We ran rev-vdW-DF2//r2SCAN+rVV10 on the reaction O-H* + Mo(NMe2)4 → O-Mo(NMe2)3* + HNMe2 (Mo(NMe2)4 = tetrakis(dimethylamido)molybdenum) at a full inhibitor layer of acetic acid (bound by AcOH + OH* → C2H3O2* + H2O; 3.4 per nm²), less one molecule per cell, on amorphous SiO2 with 4.1 OH per nm² (1.45 nm² cell) (remark: not checked against measurements; one patch of a glass that a learned potential made; the slab has a lower form) and found that its reaction energy (from the separated reactants to the adsorbed products) is -1.34 eV and its reaction energy (from the separated reactants to the separated products) is -0.45 eV.
We ran RPBE//rev-vdW-DF2 on H2O* → OH* + H* on Ru(10-15) precovered with 13.3 O/nm² (surface cell area 1.35 nm²) (remark: not checked against measurements; the layer rearranges into a higher form than its reference, and a lower one may exist; the search may have missed a lower arrangement of the layer) and found that its reaction energy (each species adsorbed separately) is 1.24 eV.
We ran ωB97M-V//r2SCAN+rVV10 on the reaction CF3C2H4SH → C3H4F3S* + H* (by S-H scission) on a-HfO2 (6.7 OH/nm²) (1.19 nm² supercell) (remark: not checked against measurements; one patch of a glass that a learned potential made; the product is barely a minimum) and found that its reaction energy (from the separated reactants to the adsorbed products) is -0.96 eV.
When the reaction Ru(chd)(CO)3 → Ru(chd)(CO)2* + CO (Ru(chd)(CO)3 = tricarbonyl(1,3-cyclohexadiene)ruthenium) on Si(100)-(2×1), with one H on each dimer atom (1.18 nm² cell) is calculated with rev-vdW-DF2//r2SCAN+rVV10 (remark: not checked against measurements), the reaction energy (from the separated reactants to the adsorbed products) is 0.36 eV, the reaction energy (from the separated reactants to the separated products) is 0.51 eV and the desorption energy of the gaseous product is 0.15 eV.
When the reaction CH2CCH2* → CH2CCH* + H* on Al-terminated RuAl(100) is calculated with optB88-vdW//rev-vdW-DF2 (remark: not checked against measurements), the reaction energy (each species adsorbed separately) is 0.30 eV.
We ran rev-vdW-DF2//r2SCAN+rVV10 on the ligand transfer F* + SiCl3(CH3) → Cl* + SiFCl2(CH3), which hands Cl to a top Al atom (originally bonded to 3 O and 3 F) on fluorinated α-Al2O3 (0001) surface with an F coverage of 15.3 nm⁻² (1.37 nm² surface cell) (remark: not checked against measurements; a surface atom is also pulled from its site) and found that its reaction energy (from the separated reactants to the adsorbed products, before desorption) is 1.52 eV.
We ran rev-vdW-DF2 on Ir(211): SiHOC(CF3)(CHC(CF3)(O))* -> SiOC(CF3)(CHC(CF3)(O))* + H* (remark: not checked against measurements) and found that its reaction energy (each species adsorbed separately) is -1.17 eV.
When the reaction Mo(NMe2)4 → Mo(NMe2)3* + NMe2* (Mo(NMe2)4 = tetrakis(dimethylamido)molybdenum) at a full inhibitor layer of butanethiol (bound by BuSH → C4H9* + S* + ½ H2; 2.7 per nm²) on clean (110) facet of W (1.48 nm² supercell) is calculated with r2SCAN+rVV10 (remark: not checked against measurements; the inhibitors move aside, over an unknown barrier), the reaction energy (from the separated reactants to the adsorbed products) is -0.51 eV.
When the etch step SF4(g) → F (on 1 Si) + SF3 (on 2 N), with the surface's N-Si and N-Si parted (SF4 breaking its S-F bond) on pristine (10-10) facet of β-phase Si3N4 (1.32 nm² surface cell) is calculated with rev-vdW-DF2//r2SCAN+rVV10 (remark: not checked against measurements), the reaction energy (from the separated reactants to the product) is -4.17 eV.
We ran r2SCAN+rVV10 on the reaction Si-CH3 + H2O → Si-OH + CH4 of one molecule with one Si-CH3 bond in low-k organosilicate glass (SiCOH) with a 1:3 CH3:Si ratio (Si30C10O55H30 supercell) (for one 1.83 Å Si–C bond selected for low transition-state energy, attacked Si coordinated by 3 O and 1 C, leaving C by 3 H and 1 Si, at 109°, 111° and 113° to the breaking bond) (remark: this method missed its lab check on reaction energies; the glass is a bond-switching model) and found that its reaction energy (from the free gas and the empty glass, with the by-product removed to the gas, negative if favourable) is -1.25 eV.
We ran r2SCAN+rVV10 on the reaction Te (adatom) + Si (top layer) → Te (top layer) + Si (adatom) (an adatom's exchange into the top layer) on clean Si(001)-2×1, strained by −1.5% in its plane (2.29 nm² cell) (remark: not checked against measurements) and found that its reaction energy is 0.80 eV.
When the reaction HCN* → CH* + N* on Si-terminated ZrSi2(021) (axes c < a < b) is calculated with optB88-vdW//rev-vdW-DF2 (remark: not checked against measurements), the reaction energy (each species adsorbed separately) is -1.09 eV.
We ran r2SCAN+rVV10//rev-vdW-DF2 on bond cleavage in CH3N* yielding CH2N* and H* on the Mo/N-terminated (001) facet of β-phase Mo2N (remark: not checked against measurements) and found that its reaction energy (each species adsorbed separately) is -0.25 eV.
We ran optB88-vdW//rev-vdW-DF2 on N2H4* → NH2NH* + H* on Mo(110) precovered with 6.2 Br/nm² (surface cell area 1.12 nm²) (remark: not checked against measurements) and found that its reaction energy (each species adsorbed separately) is -0.98 eV.
We ran optB88-vdW//rev-vdW-DF2 on the reaction AlFI3* → AlI3* + F* on Al-terminated Al3Ti(110) (remark: this method puts whole depositions too far uphill) and found that its reaction energy (each species adsorbed separately) is -0.34 eV.
When the elementary step SiHCH2CHCH2* → CH2CHCH2* + SiH* on Si-terminated PtSi(011) (b < a < c setting) is calculated with RPBE//rev-vdW-DF2 (remark: not checked against measurements), the reaction energy (each species adsorbed separately) is 0.31 eV.